First-principles data

Within PBE, a sheet of magnesium oxide is found to have a ⟨dNN⟩ of 2.001 Å, a thickness between the outermost atoms of 0.000 Å, a cell parameter a of 2.830 Å and a ⟨dNN⟩ (Mg site, 4-fold coordination) of 2.001 Å.
Within PBE+rVV10L, a sheet of Bi2SeTe2 (+0.75% in-plane biaxial strain) is found to have a valence band maximum below the vacuum level of 5.54 eV.
Within r²SCAN, C2SiTa3 (P6_3/mmc, No. 194) (biaxially strained by -1.5% in the (0001) plane) is found to have a cell parameter a of 3.112 Å, a lattice constant c of 18.11 Å, a calculated density of 13.01 g/cm³, a ⟨dNN⟩ of 2.272 Å, a shortest center-to-vertex distance in the C coordination polyhedron of 2.184 Å and a maximum distance from C to its first-shell neighbors of 2.222 Å.
Within PBE, Al3AsGa2N4 (R3m, No. 160) is found to have a calculated density of 4.489 g/cm³, a ⟨dNN⟩ of 1.980 Å, a cell parameter a of 3.252 Å, a lattice constant c of 42.56 Å and a ⟨dNN⟩ (N site, 4-fold coordination) of 1.966 Å.
Within PBE+D3(BJ), As2Ga3Sb (I-4m2, No. 119) is found to have a formation energy per atom of -0.22 eV per atom.
Within PET-OMat-S (machine-learned potential), Ta3CN2 (Cm) is found to have an energy relative to the ordered Amm2 structure of 0.144 meV/atom.
GaGe2InTe5 (P3m1, No. 156) was studied in r²SCAN (remark: doubtful: it includes the strain energy of another functional's geometry), where its formation energy per atom equals -0.16 eV per atom.
Ag3Bi2Cu3 (Pmm2, No. 25) (biaxially strained by -3% in the (001) plane) was studied in vdW-DF-cx, where its electronic density of states near the Fermi level (within about 0.2 eV) equals 0.386 states/eV per atom, its strain-induced change in total energy equals 5.700 meV/atom and its average of the two in-plane principal stresses (tension taken as positive) equals -2.130 GPa.